Computed values

wurtzite MgTe [#186] was studied in PBEsol, where its calculated E_gap equals 2.4 eV. As measured, MgTe (P63mc) has a band gap of 3.49 eV (β, wurtzite, direct).

Y2GaAlN4 [P3m1] (at 3 GPa) was studied in r2SCAN+rVV10, where its average electron effective mass equals 0.20 m0.